DFT results

| crystal | space group | system | method | remark | result |
|---|---|---|---|---|---|
| Cd5STe4 | Cm | - | PET-OMat-S+D3(BJ) (machine-learned potential) | - | enthalpy of formation -0.41 eV per atom |
| MgRuNiGa | F-43m | neutral Ni vacancy, 32-atom cell, from the pure elements | vdW-DF-cx | doubtful: it includes the strain energy of another functional's geometry | formation energy E_f 1.24 eV |